{"compound": "amorphous Si3N4 film surface with NH2 and NH site densities of 4.3 and 4.3 nm⁻², respectively", "system": "reaction N-H* + Ru(EtCp)2 → N-Ru(EtCp)* + EtCpH (Ru(EtCp)2 = bis(ethylcyclopentadienyl)ruthenium) at a full inhibitor layer of (3-aminopropyl)triethoxysilane (bound by APTES → SiC9H22NO3* + H*; 1.7 per nm²), in-plane cell area 1.16 nm²", "method": "ωB97M-V//r2SCAN+rVV10", "remark": "not checked against measurements; its edge-sharing tetrahedra may be unusually reactive; one patch of a glass that a learned potential made; the reference layer relaxed to a lower form; the slab has a lower form", "ΔEr for forming the adsorbed products from the non-interacting reactants [eV]": 1.71}